KLaAg2I6 in R3, rhombohedral by DFT-r2SCAN → calculated energy gap 2.28 eV
Ca3Ta2O8 in R-3m by DFT-r2SCAN → mean atomic volume 14.5 Å3/atom
Sr2IrPtN2 in Pmmm, orthorhombic by DFT-r2SCAN → mean atomic volume 18.7 Å3/atom
YIrAl4Si2 in P4/mmm, tetragonal by DFT-r2SCAN → ρ 5.231 g/cm^3, mean NN distance 2.527 Å, a-axis length 4.174 Å, lattice constant c 8.114 Å, average nearest-neighbor distance at the 16-coordinate Y site 3.288 Å
YPd2Al in P63/mmc by PET-OMAD-S (machine-learned potential) (remark: without LO-TO splitting) → highest phonon wavenumber at q = 0 (without LO–TO splitting) 289 cm^-1
MoPt3 in P63/mmc by WC → density of states N(E) averaged over approximately EF ± 0.2 eV 0.719 states/eV per atom
TiSiC2 in P-4m2, tetragonal by PBEsol on HSE06 bands + spin-orbit coupling → μh (300 K, directional average) 196.2 cm² V⁻¹ s⁻¹, μh in the basal plane at room temperature 119.9 cm² V⁻¹ s⁻¹
VPbO2 in R-3m, +1% uniaxial strain along [1-100] by DFT (LDA) → magnetic moment per atom 0.43 μ_B/atom
lutetium(III) phosphate in P4/nbm, tetragonal by DD-RSH-CAM → calculated energy gap 8.44 eV [experiment: LuPO4 (I41/amd): band gap = 8.27 eV (approximate value)]
ordered VGe0.5Si1.5 in Amm2, orthorhombic by DFT (LDA) (remark: doubtful: it includes the strain energy of another functional's geometry) → E_form -0.40 eV atom⁻¹
SrRuGa3 in I4mm, tetragonal by DFT-r2SCAN → mean atomic volume 20.4 Å3/atom
K2CaCl4 in C2/m, -1% biaxial strain in the (010) plane by DFT-r2SCAN → elastic strain energy 0.665 meV/atom, mean biaxial stress (tension positive) -0.384 GPa